Calculated properties

MgZrZn2 (P4/mmm), (110) surface, 4.4 Å film; PBEsol; surface energy: 1.27 J/m2
monoclinic RuO2 (No. 12), substitutional Cl on the O site (site 1 of 3), substitution level 1/24; r2SCAN; density of states within about 0.4 eV of the Fermi level: 0.556 states/eV per atom
B1 MgSe, substitutional P on the Mg site, substitution level 1/16; GW (G₀W₀@HSE06) (remark: doubtful); calculated widest gap near the Fermi level: 1.480 eV [experiment: undoped MgSe (zinc blende, F-43m): band gap 4.05 eV (300 K)]
rhombohedral Ni2TiHfSi2(11-20) surface (No. 160), film thickness 9.9 Å; r2SCAN; electron affinity: 4.08 eV
SrCoSeO6 (P312); PBEsol+DMFT; largest lasting moment of a d shell in the paramagnet: 0.978 μB; largest instantaneous moment of a d shell: 1.538 μB
Hf2NbS3Te3 (P3m1); HSE06+D3(BJ); density of states within about 0.4 eV of the Fermi level: 0.342 states/eV per atom
Ca3Pt3Cu (Cmcm), Zn substituting for Cu, 1 in 6; r2SCAN; density of states within about 0.4 eV of the Fermi level: 0.372 states/eV per atom
trigonal AgCo (No. 164); PBEsol; density of states within about 0.4 eV of the Fermi level: 0.915 states/eV per atom; spin polarisation near the Fermi level: -66.02 %; shear modulus (Hill average): 56.20 GPa; Young's modulus (Hill average): 150.5 GPa; elastic constant C11: 255.2 GPa; elastic constant C12: 136.1 GPa
trigonal ZrHf3Se7Te (No. 156), substitutional Cl on the Se site (site 5 of 7), substitution level 1/21; revTPSS; density of states within about 0.4 eV of the Fermi level: 0.263 states/eV per atom
orthorhombic CoTi (No. 63); HSE12; density of states within about 0.2 eV of the Fermi level: 0.160 states/eV per atom
monoclinic Co8RhIrRu4 (No. 6); PBEsol; density of states within about 0.4 eV of the Fermi level: 1.332 states/eV per atom; spin polarisation near the Fermi level: -21.65 %; largest spin moment on one atom: 1.600 μB; energy of mixing from Ru2IrCo4 and Ru2RhCo4 in the R3m structure: -1.967 meV/atom
monoclinic Zn4Ir2Ru2Sc3Mg (No. 8); SOGGA (remark: doubtful: it includes the strain energy of another functional's geometry); energy of mixing from Mg2RuIrZn2 and Sc2RuIrZn2 in the Amm2 structure: -28.19 meV/atom
hexagonal AuCs3O (No. 194), neutral O monovacancy, 30-atom supercell, elemental reference states; TM (remark: doubtful: it includes the strain energy of another functional's geometry); formation energy: 3.38 eV
Mg3Cd3Se2Te4 (P3m1), Zn substituting for Mg (site 2 of 3), 1 in 9; r2SCAN; substitution energy: 1.08 eV
orthorhombic Ga4Pt2Pd2La3 (No. 71); r2SCAN; bulk modulus: 92 GPa
cubic SnZnRhIr(110) surface (No. 216), film thickness 4.4 Å; HSE06; calculated band gap: 0.00 eV
tetragonal UPS (No. 129), neutral U monovacancy, 24-atom supercell; PBEsol; density of states within about 0.4 eV of the Fermi level: 1.442 states/eV per atom; spin polarisation near the Fermi level: 58.31 %; net spin moment of the cell: 11.51 μB; largest spin moment on one atom: 1.569 μB
tetragonal NiYP2 (No. 119), substitutional As on the P site, substitution level 1/18; r2SCAN; lattice constant a: 3.818 Å; lattice constant c: 9.157 Å; mean distance from the doped site to its 3 nearest neighbours: 2.339 Å; change in volume per atom: 0.706 %
tetragonal Co2NdAs2 (No. 139); OFR2; magnetic moment: 0.99 μB/atom
tetragonal Al3PdSr(100) surface (No. 107), film thickness 8.7 Å; HSEsol; calculated band gap: 0.00 eV
orthorhombic RhTa3Zr5 (No. 44); PET-OMat-S (machine-learned potential); shear modulus (Hill average): 22.00 GPa; Young's modulus (Hill average): 62.05 GPa; highest zone-centre vibration of the computed cell: 190.0 cm⁻¹; energy of mixing from Zr8Rh and Ta8Rh in the I4/mmm structure: 96.05 meV/atom; Poisson's ratio (Hill average): 0.410; longitudinal speed of sound in a polycrystal: 3.777 km/s
monoclinic Nb8Ta3 (No. 12); r2SCAN; volume: 18.0 Å³/atom
tetragonal FeMn2B2(101) surface (No. 127), film thickness 6.4 Å; PBEsol; density of states within about 0.2 eV of the Fermi level: 0.806 states/eV per atom; spin polarisation near the Fermi level: 15.94 %; largest spin moment on one atom: 2.949 μB
Sc6CoTe2 (P-62m); PBEsol; density of states within about 0.4 eV of the Fermi level: 1.094 states/eV per atom
tolovkite (IrSbS), (001) surface plane, film thickness 15.1 Å; r²SCAN+rVV10; electron affinity: 4.56 eV
InCu2Hf, (110)-cut slab, roughly 9 Å in thickness, outermost Cu sites occupied by Co; PBEsol; density of states within about 0.2 eV of the Fermi level: 0.729 states/eV per atom; spin polarisation near the Fermi level: -5.81 %
monoclinic In3SbS6 (No. 11), substitutional Pb on the Sb site, substitution level 1/4; r²SCAN+rVV10; substitution energy: 0.04 eV
tetragonal Ga2PtZr2(100) surface (No. 127), film thickness 16.2 Å; HSE06 (remark: doubtful: it includes the strain energy of another functional's geometry); surface energy: 2.07 J/m2
Rb2ZrBr6 (I4/m), neutral Ar interstitial, 36-atom cell, from the pure elements; r2SCAN; formation energy: 0.91 eV
MgAuO2 (Cmmm); SevenNet-0 (machine-learned potential); bulk modulus: 125 GPa
monoclinic Zn2Si3O8 (No. 12), substitutional H on the O site (site 1 of 4), substitution level 1/24; r2SCAN (remark: doubtful: the result may have an error that comes from the set-up or the analysis); mean distance from the doped site to its 3 nearest neighbours: 1.850 Å
monoclinic SnCsF2Br(010) surface (No. 8), film thickness 3.6 Å; BEEF-vdW; electron affinity: 2.54 eV